Calculated properties

Task: estimate the ωB97M-V/C-PCM//B3LYP-D4 result for the HF-containing peracetic acid (aq) oxidation of the Si-Ge bond of Si(GeH3)2(OH)-GeH3 (SiGe cluster model) (+3 explicit H2O, [preassociated etchant] = 1 M, stepwise oxidation) (remark: this method missed its lab check).
Answer: Gibbs energy change ΔG for forming the prereaction complex from the separated reactants at 25 °C 22.0 kJ/mol, G(TS1) − G(separated reactants) for Si–O bond formation with H transfer at 25 °C 78.0 kJ/mol, Gibbs free energy of the intermediate (adduct) relative to the separated reactants at 25 °C 77.4 kJ/mol, relative Gibbs energy of transition state 2 (separated reactants = 0), Ge–O formation with Si–Ge and O–O cleavage and 2 H transfers, 25 °C 87.9 kJ/mol and free energy of the product complex with respect to the isolated reactants at 25 °C -428.7 kJ/mol

Q: What does rev-vdW-DF2 give for the reaction Ru(cymene)(chd)* → Ru(cyclo[C(CH(CH3)2)CHCHC(CH2)CHCH])(chd)* + H* on Ru(0001) precovered with 5.0 O per nm² (1.59 nm² cell, chd: 1,3-cyclohexadiene, cymene: p-cymene)?
A: The C-H separation at the saddle point for the dissociating bond is 1.44 Å, the rigid-slab imaginary frequency at the first-order saddle point, given as a positive number is 853 1/cm, the net Bader charge on the adsorbate in the activated complex is 0.06 e and the ΔE_ZPE‡ for the forward reaction is -0.19 eV.

Q: What does HSE06 on r²SCAN geometries give for an O atom (bonded to 3 In; 3.44 Å from the defect) at an O vacancy (charge 0; the missing O was bonded to 1 In and 2 Ga; nearest metals In at 1.3 Å, Ga at 1.6 Å, In at 3.5 Å, Ga at 3.5 Å and Ga at 3.5 Å) in amorphous In-Ga-O with In:Ga = 1:1 (remark: such values missed their lab check; a learned potential made the glass; includes a lasting rearrangement of the glass)?
A: The ¹⁷O NMR quadrupolar coupling parameter C_Q is 5.46 MHz.

Q: What does HSE06 on r²SCAN geometries give for an O atom (bonded to 2 In and 2 Zn; 3.62 Å from the defect) at interstitial H (charge +1; as a hydroxyl; nearest metals Zn at 2.4 Å, In at 2.6 Å, In at 2.7 Å, Zn at 2.9 Å and Zn at 3.0 Å) in a-In–Ga–Zn–O with cation ratio In:Ga:Zn = 1:1:2 (remark: such values missed their lab check; a learned potential made the glass)?
A: The ¹⁷O NMR quadrupolar coupling parameter C_Q is 1.71 MHz.

Task: estimate the PBEsol ΔSCF on r²SCAN+rVV10 geometries result for an O atom (in C2H6GaO3; bonded to O and C) of the adsorbed product of the step O-GaMe2* + O3 → O-GaMe(OOOMe)* (earlier: GaMe3 binds at O-H and loses Me as CH4) on hydroxylated (010) surface of β-Ga2O3 with OH densities of 5.8 nm⁻² (terminal) and 5.8 nm⁻² (bridging) (adsorption density 0.73 nm⁻²) (remark: its lab check passed, but had no case like this; the product may have lower forms; less sure, as electrons probably drifted into a level that the hole pulls down).
Answer: O 1s core ionization energy (relative to the vacuum level of the surface with no adsorbate, calibrated using one experimental peak) 538.82 eV and O 1s relative binding energy (substrate line set to zero) 3.05 eV

Task: estimate the LAK on r²SCAN geometries result for SnO2 (P42/mnm) with V on 4.17% of the Sn sites (1.1×10²¹ cm⁻³) (periodic array of neutral dopants, at the undoped r2SCAN lattice, no spin-orbit coupling) (remark: not checked against measurements).
Answer: fraction of the conduction band edge state on vanadium 0.8 % and Ec(minority spin) − Ec(majority spin) 0.002 eV

Q: What does ωB97X-D3(BJ) give for the vapor-phase conversion of SnCl4 to Sn(CH3N(CH3)NH)Cl3 by protonolysis with (CH3)2NNH2 (byproduct HCl)?
A: The change in entropy from reactants to products at 298 K and 1 bar is -9.9 J/(mol K) and the vibrational zero-point term in ΔrH is -14.0 kJ/mol.

Q: What does r²SCAN+rVV10 give for SiH2I2 adsorbed on bare β-Si3N4(0001) (coverage 0.67 per nm², reacted: split into SiH2I (on N and Si) and I (on Si), 1 I-Si bond opened) (remark: not checked against measurements; the surface is metastable, as it has a lower form; other products may be lower)?
A: The ΔE_ads, reactive, from the gas phase (exothermic < 0) is -3.84 eV.

Q: What does HSE06 ΔSCF on r²SCAN+rVV10 geometries give for an O atom (bonded to S; accepting an H bond from O) of intact adsorbed SO2 on amorphous HfO2 bearing 6.7 OH groups per square nanometer (adsorption density 0.84 nm⁻²) (remark: not checked against measurements; one small patch, and a learned potential made the glass)?
A: The O 1s XPS chemical shift referenced to the O atom bonded to S in the free SO2 molecule is -4.24 eV.

Task: estimate the rev-vdW-DF2//r²SCAN+rVV10 result for the etch step (*Ge)2(*GeH)Ge(OH) + HF(g) + HF(g) → (*Ge)(*GeH)GeF(OH) + *GeH + HF(g) (HF breaking the Ge-Ge back bond, with a second HF as the proton's relay) on Ge(100)-(2×1), with one OH and one H on each dimer, and every OH on the same side of the row (at the Ge that starts bonded to O at 1.80, Ge at 2.44, Ge at 2.45 and Ge at 2.52 Å, whose 2.44 Å bond breaks, 1.28 nm² cell) (remark: not checked against measurements).
Answer: coadsorption energy E_coads of both reactant molecules (negative = bound) -1.63 eV, energy of reaction for infinitely separated reactants and products -0.06 eV, reaction energy from separated reactants to separated products at the most favorable site found -0.13 eV, reaction energy from separated reactants to adsorbed products -0.62 eV and energy required to desorb the volatile reaction product 0.56 eV

Q: What does rev-vdW-DF2 give for the reaction Rh(CH2CHCH2)3* + O* → Rh(CH2CHCH2)2(CH2CHCH)* + OH* on Rh(111) (remark: this method puts whole depositions too far uphill)?
A: The reaction energy for separately adsorbed reactants and products is -1.54 eV.

Q: What does r2SCAN give for a Zn atom (bonded to 5 O; 2.78 Å from the defect) at interstitial H (charge +1; as a hydroxyl; nearest metals Zn at 2.4 Å, Zn at 2.5 Å, Zn at 2.6 Å, Zn at 2.8 Å and Zn at 2.8 Å) in amorphous Ga-Zn-O with Ga:Zn = 1:5 (remark: not checked against measurements; a learned potential made the glass; without the cell's charged background, about 0.2 eV higher per unit of positive charge; with the core hole its sign may differ)?
A: The Zn 1s binding energy shift in the initial-state approximation, relative to the Zn mean in the pristine film is -0.20 eV and the initial-state Zn 1s core-level shift (CLS) from the same atom's binding energy in the pristine structure is 0.20 eV.

Task: estimate the CCSD(T)//ωB97X-D3(BJ) result for the gas-phase dissociative electron attachment e⁻ + InMe2(NEtMe) → InMe2 + NEtMe⁻ (remark: not checked against measurements).
Answer: thermodynamic threshold (T = 0 K) 2.17 eV

Q: What does B3LYP-D4/C-PCM give for the second intermediate in the aqueous cleavage of the Ti-O bond of Ti(OH)3-OTi(OH)3 (a cluster model of TiO2) by acetic acid (3 further explicit waters, etchant at 1 mol/L, a path on which the metal first binds the new group; at this point: with the bond whole and a new group other than water on the metal)?
A: The r(Ti–O_leaving) is 2.049 Å.

Q: What does r²SCAN+rVV10 give for the reaction Ni* + 2 Cl* + HBr(g) → NiClBr(g) + HCl(g) at the added Ni atom (originally bonded to 4 Cl) on NiCl2(10-14) surface with one added formula unit of NiCl2 (lateral cell area of 1.44 nm²) (remark: this method missed its lab check on which materials etch)?
A: The overall ΔE per removed atom is 1.32 eV.

Task: estimate the r2SCAN result for scandium trialuminide (space group Pm-3m, #221) (L1₂, sheared along [-1-12] on (111), normal and other shear stresses relaxed).
Answer: deformation energy (1.4% strain in shear) 0.9 meV/atom, deformation energy (3.5% strain in shear) 5.6 meV/atom, deformation energy (7% strain in shear) 21.8 meV/atom, deformation energy (10.5% strain in shear) 47.5 meV/atom, deformation energy (14% strain in shear) 79.5 meV/atom and deformation energy (17.5% strain in shear) 115.1 meV/atom

Task: estimate the RPBE result for Pd_4/TaC(100) (clean surface) (adsorbed without reacting with the surface) (remark: the same calculation in r2SCAN+rVV10 missed its lab check).
Answer: energy difference between heaped or upright and flat-lying structures (former minus latter) 0.34 eV

Q: What does r²SCAN+rVV10 with HSE06 band edges + a hydrogenic model with r²SCAN's band mass give for S-site Sb in galena (lead sulfide) (space group Fm-3m, #225) (remark: spin-orbit coupling matters here, and is left out; this method missed its lab check)?
A: The acceptor level (-1/0) above Ev is 0.00 eV and the acceptor level (-1/0) below Ec is 0.80 eV.

Task: estimate the r2SCAN result for an O atom (bonded to 3 In and 1 Zn; 3.10 Å from the defect) at an O vacancy with one H 2.5 Å away (charge -1; as H on metal; the missing O was bonded to 4 In; the metals nearest to the vacant site are In at 1.6 Å, In at 1.9 Å, In at 2.4 Å, In at 2.6 Å and Zn at 3.6 Å) in amorphous In-Zn-O with In:Zn = 2:1 (remark: such values missed their lab check; a learned potential made the glass; it may ionize in a larger cell; metals trap two of the electrons, and in HSE06 such forms are almost never as stable as charge +1).
Answer: ¹⁷O NMR quadrupolar coupling parameter C_Q 4.57 MHz and η (EFG) 0.28

Task: estimate the r²SCAN+rVV10 result for the reaction Ge-Ge + HF → Ge-F + H-Ge of one molecule with one Ge-Ge bond in amorphous GeSe (at one 2.59 Å bond picked for a low transition state, with the attacked Ge bonded to 2 Se and 1 Ge, and the leaving Ge to 3 Se and 1 Ge at angles of 107°, 116° and 122° to the bond) (remark: barely checked against measurements; a learned potential made the glass; probably about 0.2 eV too low, to judge by coupled cluster on molecules).
Answer: TS energy (relative to the isolated molecule and bare glass) 0.55 eV and energy barrier relative to the most stable pre-reaction complex at the bond 0.69 eV

Task: estimate the HSE06 on r²SCAN+rVV10 geometries result for ZnO, layered hexagonal, buckling suppressed by constraint, cation-site dopants Na (16.7%) and Ga (16.7%) (0 GPa, Zn32Na8Ga8O48 quasirandom supercell, single configuration) (remark: not checked against measurements).
Answer: energy referenced to the wurtzite polymorph 89.8 meV per formula unit

Task: estimate the TASK on r²SCAN+rVV10 geometries result for a shorted capacitor of wurtzite Al0.67Sc0.33N (0001) on Pt(111) and under W(110) (8 cation planes thick, ordered alloy with zigzag chains of the rarer cation, fcc Pt and bcc W strained to fit the film, abrupt single-domain model) (remark: not checked against measurements; an electrode reconstructed).
Answer: difference in average electron barrier height of the two interfaces (polarization up minus down) 0.02 eV

Q: What does HSE06 ΔSCF on r²SCAN+rVV10 geometries give for a Cl atom (bonded to Si, and to Al of the surface) of intact adsorbed SiHCl3 on bare (10-10) face of AlN (adsorption density 1.08 nm⁻²) (remark: its lab check passed, but had no case like this; partly dissociated, with a bond stretched by over 18%; at best metastable, as a reacted form is lower)?
A: The Cl 2p3/2 core ionization energy (relative to the vacuum level of the surface with no adsorbate, calibrated using one experimental peak) is 204.19 eV.

Q: What does HSE06 on r²SCAN+rVV10 geometries give for zinc-blende-type AlN alloyed with Ga and La at cation fractions of 16.7% and 16.7%, respectively (0 GPa, Al32Ga8La8N48 quasirandom supercell, single configuration) (remark: not checked against measurements)?
A: The valence-band maximum relative to that of the wurtzite phase, aligned at the anions is -0.10 eV and the ΔCBM vs. wurtzite, anion alignment is -0.02 eV.